DFT results

KLaF4 (P4/mmm); TASK (remark: doubtful); hole mass (harmonic mean over directions) 2.947 m_e
hexagonal CdTe, [0001]–[11-20] shear strain: +3%; SCAN+rVV10; hole mass (harmonic mean over directions) 0.282 m_e; energy relative to the unstrained cell 1.393 meV/atom; shear stress 0.347 GPa [experimental value: unstrained CdTe (zincblende, F-43m): hole mass 0.66 m_e]
In2Si2O7 (P2_1/m), keeping the Y2Si2O7 lattice; PBEsol (remark: doubtful); hole mass (harmonic mean over directions) 3.817 m_e
C30H12O4 (P-1), at 6 GPa; non-SCC DFTB+LJ (tight binding) (remark: doubtful); hole mass (harmonic mean over directions) 2.635 m_e
VRb2SeCl5 (I4mm); r2SCAN (remark: doubtful); hole mass (harmonic mean over directions) 1.521 m_e
Hf2TiSiO8 (Cmm2), -2% biaxial strain in the (001) plane; GLLB-SC; hole mass (harmonic mean over directions) 2.445 m_e
Pb5S2SeTe2 (I4mm), (110) in-plane biaxial strain of +1.6%; LAK; hole mass (harmonic mean over directions) 0.405 m_e; energy relative to the unstrained cell 3.969 meV/atom; mean in-plane stress, positive in tension 1.145 GPa
C12H16NiO2S8 (P-1), at 4 GPa; vdW-DF3-opt2; hole mass (harmonic mean over directions) 1.283 m_e
HfPbS3 (R3c), (0001) in-plane biaxial strain of -0.8%; r2SCAN; hole mass (harmonic mean over directions) 0.663 m_e; energy relative to the unstrained cell 1.447 meV/atom; mean in-plane stress, positive in tension -1.178 GPa
B8 BaO, -3% equibiaxial strain in (10-10), other strain components zero; r2SCAN+D4 (remark: doubtful); hole mass (harmonic mean over directions) 0.909 m_e
C2H2BClF3N (P-1), at 1 GPa; LDA (remark: doubtful); hole mass (harmonic mean over directions) 4.239 m_e
As2SSe2 (R-3m), +2.4% [11-20] uniaxial strain; LAK (remark: doubtful); hole mass (harmonic mean over directions) 0.386 m_e
hexagonal ZnTe (P6_3mc), -1% [11-20] uniaxial strain; LDA; hole mass (harmonic mean over directions) 0.232 m_e; energy relative to the unstrained cell 0.553 meV/atom; uniaxial stress, positive in tension -0.632 GPa [experimental value: unstrained ZnTe (zincblende, F-43m): hole mass 0.65 m_e]
Al2LuLaO6 (Imm2); r2SCAN+rVV10 (remark: doubtful); hole mass (harmonic mean over directions) 1.028 m_e
Zn2Be2STe3 (R3m); r2SCAN+D4; hole mass (harmonic mean over directions) 0.327 m_e
AgBC4As4 (P-43m); LMBJ; hole mass (harmonic mean over directions) 2.696 m_e
Bi3SbO2S4 (Cm), at 6 GPa; LDA; hole mass (harmonic mean over directions) 0.828 m_e
AlIn3P4 (Cm); PBEsol; hole mass (harmonic mean over directions) 0.241 m_e
Nb2CdO6 (Pbcn); PBEsol; hole mass (harmonic mean over directions) 1.871 m_e
AgSeO3 (P2_1/m); PBEsol+D3(BJ) (remark: doubtful); hole mass (harmonic mean over directions) 2.458 m_e
BaMgAsO4F (C2/c); r2SCAN (remark: doubtful); hole mass (harmonic mean over directions) 2.415 m_e
MoTa2O8 (Cmm2), (100) in-plane biaxial strain of +0.8%; r2SCAN; hole mass (harmonic mean over directions) 2.434 m_e; energy relative to the unstrained cell 1.910 meV/atom; mean in-plane stress, positive in tension 2.983 GPa
Al2Ag2S3Te (C2); PBEsol (remark: doubtful); hole mass (harmonic mean over directions) 0.426 m_e
ScInN2 (P-3m1); rev-vdW-DF2; hole mass (harmonic mean over directions) 0.239 m_e; shear modulus (Hill average) 59.08 GPa; Young's modulus (Hill average) 156.4 GPa; elastic constant C11 215.3 GPa; elastic constant C12 148.2 GPa
Cu4InGaAl2S8 (Amm2), +2% uniaxial strain along [100]; r2SCAN; hole mass (harmonic mean over directions) 0.607 m_e; energy relative to the unstrained cell 2.335 meV/atom; uniaxial stress, positive in tension 2.045 GPa
C4H6N2O4 (P-1), at 2 GPa; TASK (remark: doubtful); hole mass (harmonic mean over directions) 3.111 m_e
SnS2O8 (C2/m), at 2 GPa; r2SCAN+rVV10 (remark: doubtful); hole mass (harmonic mean over directions) 4.321 m_e
BiCu2SbS2F4 (Amm2); vdW-DF3-opt1 (remark: doubtful); hole mass (harmonic mean over directions) 0.718 m_e
SnGe3Si6 (I-4m2); r2SCAN; hole mass (harmonic mean over directions) 0.167 m_e
AlNaSe2 (I-42d), keeping the AgAlSe2 lattice; r2SCAN; hole mass (harmonic mean over directions) 1.714 m_e
AlTlCs2Cl6 (Fm-3m), (111) in-plane biaxial strain of +1.5%; r2SCAN; hole mass (harmonic mean over directions) 1.389 m_e; energy relative to the unstrained cell 0.881 meV/atom; mean in-plane stress, positive in tension 0.376 GPa
AlNaSiSe4 (I-4), keeping the AgAlSiSe4 lattice; SCAN (remark: doubtful); hole mass (harmonic mean over directions) 1.367 m_e